First-principles data

PBEsol ΔSCF on r2SCAN+rVV10 geometries run on pristine W(110), C atom (in C3H9Si; bonded to 3 H and Si) of reacted SiHMe3 (split into C3H9Si (on W) and H (on W)), coverage 0.88 per nm² (remark: not checked against measurements; other products may be lower) finished: core-level C 1s binding-energy shift (relative to C bonded to 3 H and Si in gaseous SiHMe3, after adding the adsorbate-free surface's work function) = -1.25 eV
PBEsol ΔSCF on r2SCAN+rVV10 geometries run on α-Al₂O₃ (0001) (hydroxylated, bridging OH: 15.3 nm⁻²), C atom (bonded to 3 H and Al) of intact adsorbed AlMeCl2, coverage 0.73 per nm² (remark: not checked against measurements) finished: core-level C 1s binding-energy shift (relative to C bonded to 3 H and Al in gaseous AlMeCl2) = -2.59 eV
PBEsol ΔSCF on r2SCAN+rVV10 geometries run on dehydrated amorphous SiO₂ surface exposing strained silicon atoms and bearing 1.4 free OH groups per square nanometer, C atom (in CH3; bonded to 3 H, and to Si of the surface) of reacted AlMe2Cl (split into CH3AlCl (on O) and CH3 (on Si)), coverage 0.69 per nm² (remark: not checked against measurements; one small patch, and a learned potential made the glass; the surface is metastable, as it has a lower form; other products may be lower) finished: core-level C 1s binding-energy shift (relative to C bonded to 3 H and Al in gaseous AlMe2Cl) = 0.55 eV
PBEsol ΔSCF on r2SCAN+rVV10 geometries run on pristine NiAl (110) facet, C atom (bonded to F, and to 2 Ni and 2 Al of the surface) of intact adsorbed CF, coverage 1.08 per nm² (remark: not checked against measurements; at best metastable, as a reacted form is lower) finished: core-level C 1s binding-energy shift (relative to C bonded to 4 H in gaseous CH4, after adding the adsorbate-free surface's work function) = -1.30 eV
r2SCAN ΔSCF on r2SCAN+rVV10 geometries run on pristine Mo(110), C atom (bonded to 2 H, C and Ga) of intact adsorbed GaEt3, coverage 0.89 per nm² (remark: not checked against measurements; at best metastable, as a reacted form is lower) finished: core-level C 1s binding-energy shift (relative to C bonded to 2 H, C and Ga in gaseous GaEt3, after adding the adsorbate-free surface's work function) = -1.12 eV, initial-state part of the C 1s shift (relative to C bonded to 2 H, C and Ga in gaseous GaEt3, after adding the adsorbate-free surface's work function) = 1.55 eV, final-state (screening) part of the C 1s shift (relative to C bonded to 2 H, C and Ga in gaseous GaEt3, after adding the adsorbate-free surface's work function) = -2.67 eV
PBEsol ΔSCF on r2SCAN+rVV10 geometries run on hydroxylated monoclinic HfO2(-111), with 2.3 terminal OH and 2.3 bridging OH per nm², C atom (in C2H5S; bonded to 3 H and C) of the adsorbed product of the step OH* + EtSH → SEt* + H2O, coverage 0.76 per nm² (remark: not checked against measurements; the product may have lower forms) finished: core-level C 1s binding-energy shift (relative to C bonded to 3 H and C in gaseous EtSH) = -1.30 eV
PBEsol ΔSCF on r2SCAN+rVV10 geometries run on Ru(0001)-(2×2) with 0.25 ML of O in hcp sites, C atom (bonded to 2 H, N and C; one of 2 alike) of intact adsorbed SiMe3(NEt2), coverage 0.99 per nm² (remark: not checked against measurements) finished: core-level C 1s binding-energy shift (relative to C bonded to 2 H, N and C in gaseous SiMe3(NEt2), after adding the adsorbate-free surface's work function) = -0.59 eV
HSE06 ΔSCF on r2SCAN+rVV10 geometries run on amorphous InGaZnO4 with 6.9 OH per nm², C atom (bonded to 3 H and N; one of 2 alike) of intact adsorbed SiH3(NMe2), coverage 0.86 per nm² (remark: not checked against measurements; one small patch, and a learned potential made the glass; the surface is metastable, as it has a lower form; partly dissociated, with a bond stretched by over 18%) finished: core-level C 1s binding-energy shift (relative to C bonded to 3 H and N in gaseous SiH3(NMe2)) = -0.99 eV